Crystal & Case & Theory & Remark & Result \\
\hline
polar orthorhombic (Pca21) HfO2 with La on 3.12% of the cation sites and V on 3.12% of the cation sites & stress-free, one quasi-random Hf30LaVO64 cell, uniform polarization reversal with the polar and spacer layers swapping roles & DFT-r2SCAN & not checked against measurements & energy of the polarization-reversed state with respect to the starting state, for a fixed dopant arrangement -0.2 meV per formula unit; P_s = ΔP/2 along the c axis 46.2 μC cm⁻² \\
polar orthorhombic (Pca21) Hf0.5Zr0.5O2 with Y on 6.25% of the cation sites and Ta on 6.25% of the cation sites & (001) film at +2% biaxial strain, one quasi-random Hf14Zr14Y2Ta2O64 cell, uniform polarization reversal through the tetragonal structure & DFT-PBEsol & not checked against measurements; the tetragonal structure is no minimum here, so the path may pass by others & energy of the polarization-reversed state with respect to the starting state, for a fixed dopant arrangement -4.0 meV per formula unit; P_s = ΔP/2 along the c axis 45.7 μC cm⁻² \\
polar orthorhombic (Pca21) ZrO2 with Si on 3.12% of the cation sites and Sn on 3.12% of the cation sites & stress-free, one quasi-random Zr30SiSnO64 cell, uniform polarization reversal through the tetragonal structure & r2SCAN+rVV10 & not checked against measurements & energy of the polarization-reversed state with respect to the starting state, for a fixed dopant arrangement 5.1 meV per formula unit; P_s = ΔP/2 along the c axis 41.5 μC cm⁻² \\
polar orthorhombic (Pca21) HfO2 with Mg on 6.25% of the cation sites and compensating vacancies on 3.12% of the O sites & (111) film at 0% biaxial strain, one quasi-random Hf30Mg2O62 cell, uniform polarization reversal with the polar and spacer layers swapping roles & DFT (LDA) & not checked against measurements & energy of the polarization-reversed state with respect to the starting state, for a fixed dopant arrangement 41.2 meV per formula unit; P_s = ΔP/2 along the c axis 48.7 μC cm⁻² \\
polar orthorhombic (Pca21) ZrO2 with uncompensated vacancies on 3.12% of the O sites & (001) film at +2% biaxial strain, Zr32O62 cell, uniform polarization reversal through the tetragonal structure & DFT (LDA) & not checked against measurements; an electronic state is unsure; the tetragonal structure is distorted & energy of the polarization-reversed state with respect to the starting state, for a fixed dopant arrangement 0.3 meV per formula unit \\
Si-doped polar orthorhombic Hf0.25Zr0.75O2 (Pca2₁) with Si on 3.12% of cation sites & stress-free, one quasi-random Zr24Hf7SiO64 cell, uniform polarization reversal with the polar and spacer layers swapping roles & r2SCAN+rVV10 & not checked against measurements & energy of the polarization-reversed state with respect to the starting state, for a fixed dopant arrangement 0.9 meV per formula unit; P_s = ΔP/2 along the c axis 47.9 μC cm⁻² \\
polar orthorhombic (Pca21) HfO2 with Sc on 6.25% of the cation sites and compensating vacancies on 1.56% of the O sites & (111) film at +3% biaxial strain, one quasi-random Hf30Sc2O63 cell, uniform polarization reversal with the polar and spacer layers swapping roles & DFT (LDA) & not checked against measurements & energy of the polarization-reversed state with respect to the starting state, for a fixed dopant arrangement 2.0 meV per formula unit; P_s = ΔP/2 along the c axis 43.3 μC cm⁻² \\
polar orthorhombic (Pca21) HfO2 with Ca on 3.12% of the cation sites and W on 3.12% of the cation sites & stress-free, one quasi-random Hf30CaWO64 cell, uniform polarization reversal with the polar and spacer layers swapping roles & DFT-PBEsol & not checked against measurements & energy of the polarization-reversed state with respect to the starting state, for a fixed dopant arrangement 0.4 meV per formula unit; P_s = ΔP/2 along the c axis 53.7 μC cm⁻² \\
polar orthorhombic (Pca21) HfO2 with Sr on 3.12% of the cation sites and W on 3.12% of the cation sites & stress-free, one quasi-random Hf30SrWO64 cell, uniform polarization reversal through the tetragonal structure & DFT (LDA) & not checked against measurements; the tetragonal structure is distorted & energy of the polarization-reversed state with respect to the starting state, for a fixed dopant arrangement -5.9 meV per formula unit; P_s = ΔP/2 along the c axis 56.1 μC cm⁻² \\
polar orthorhombic (Pca21) HfO2 with Ca on 3.12% of the cation sites and Ta on 6.25% of the cation sites & stress-free, one quasi-random Hf29Ta2CaO64 cell, uniform polarization reversal with the polar and spacer layers swapping roles & DFT (LDA) & not checked against measurements & energy of the polarization-reversed state with respect to the starting state, for a fixed dopant arrangement 0.1 meV per formula unit; P_s = ΔP/2 along the c axis 56.9 μC cm⁻² \\
polar orthorhombic (Pca21) Hf0.5Zr0.5O2 with Lu on 6.25% of the cation sites and compensating vacancies on 1.56% of the O sites & (001) film at +2% biaxial strain, one quasi-random Hf15Zr15Lu2O63 cell, uniform polarization reversal with the polar and spacer layers swapping roles & r2SCAN+rVV10 & not checked against measurements & energy of the polarization-reversed state with respect to the starting state, for a fixed dopant arrangement 6.9 meV per formula unit; P_s = ΔP/2 along the c axis 42.2 μC cm⁻² \\
polar orthorhombic (Pca21) ZrO2 with Sc on 6.25% of the cation sites and H on 3.12% of the anion sites & stress-free, one quasi-random Zr30Sc2O62H2 cell, uniform polarization reversal with the polar and spacer layers swapping roles & DFT (LDA) & not checked against measurements & energy of the polarization-reversed state with respect to the starting state, for a fixed dopant arrangement 20.7 meV per formula unit; P_s = ΔP/2 along the c axis 54.9 μC cm⁻² \\